Simulation summary

With HSE06+D3(BJ), we obtain for P4S9 (tetraphosphorus nonasulfide) (P21/c) (-1% uniaxial strain along [100]) a theoretical band gap of 3.44 eV.
With DD-r2SCANH, we obtain for AlCsAsH (P3m1) (+2.4% biaxial strain in the (0001) plane, other dimensions held) a theoretical band gap of 2.80 eV.